DFT results

According to r²SCAN+rVV10, the reaction O-[C8H11O2Si]* + MoO2Cl2 → O-MoOCl2(O[C8H11O2Si])* at a full inhibitor layer of trimethoxy(phenyl)silane (bound by SiPh(OMe)3 + H* → SiC8H11O2* + CH4O; 2.1 per nm²) on amorphous SiO2 with 4.1 OH per nm² (1.45 nm² cell) (remark: not checked against measurements; one patch of a glass that a learned potential made; the slab has a lower form) has a transition-state energy (relative to the separated reactants) of 0.64 eV, an activation barrier (from the adsorbed state) of 1.37 eV and a reaction energy (from the separated reactants to the adsorbed products) of -0.70 eV.